Computed values

1. VSnSe₃Te (space group Pm): r2SCAN+D3(BJ) mean distance between the tin site and the 6 closest atoms 2.791 Å
2. Pd₂SnS₆ (space group C2/m): r2SCAN+D3(BJ) mean distance between the tin site and the 6 closest atoms 2.548 Å
3. Mg₂ZnSnO₄ (space group C2/m): r2SCAN meta-GGA mean distance between the tin site and the 6 closest atoms 2.468 Å
4. SnBiTe₃ (space group P2₁/m): r2SCAN+rVV10 mean distance between the tin site and the 6 closest atoms 3.084 Å
5. Mg₂ZrSnN₄ (space group P2/m): r2SCAN meta-GGA mean distance between the tin site and the 6 closest atoms 2.226 Å
6. Sn₆SSeTe₄ (space group Cm): HSE06 hybrid DFT mean distance between the tin site and the 6 closest atoms 3.150 Å
7. Bi5SnS5 (space group C2/m): r2SCAN meta-GGA mean distance between the tin site and the 6 closest atoms 2.987 Å
8. La₄SnAsTe₂ (space group P2/m): r2SCAN meta-GGA mean distance between the tin site and the 6 closest atoms 3.182 Å